With GGA-PBEsol, we obtain for a (100)-oriented surface of ordered NaBr0.2I0.8 (I4/mmm) (9.0 Å film) a valence band maximum below the vacuum level of 5.6 eV.
With GGA-PBEsol, we obtain for Cu5AlZnGa (Fmm2) a near-Fermi-level density of states (DOS, window half-width ≈ 0.4 eV) of 0.223 states/eV per atom.